Calculated properties

At the r2SCAN+rVV10 level, W on the Ge site in alpha-GeTe (remark: the spin is unsure) shows a number of unpaired electrons in the +1 charge state of 3.